Computed values

| formula | symmetry | functional | mean interband ε2 from 800 to 2500 nm |
|---|---|---|---|
| MgVRhIr | P4mm | DFT-r2SCAN | 32 |
| TaV2Mo | P4/mmm | DFT-r2SCAN | 35 |
| ordered TiNiRhGa0.5Al0.5 | P-4m2 | DFT-r2SCAN | 29 |
| ScRuZn2 | I4/mmm | DFT-r2SCAN | 6.7 |
| Zr6CP2 | C2/m | DFT-r2SCAN | 28 |
| NiCu5Au6 | Immm | DFT-r2SCAN | 24 |
| Ag2Au5Al | Pbam | DFT-r2SCAN | 41 |
| Y4AlSi3 | Pmm2 | DFT-r2SCAN | 18 |
| Y4ZrSb5 | I4/mmm | r2SCAN+rVV10 | 12 |
| CuSe2 | C2/m | DFT-r2SCAN | 8.2 |
| NbFeNi2 | I4/mmm | DFT-r2SCAN | 33 |
| MgPd6Ag2 | P42/mnm | DFT-r2SCAN | 40 |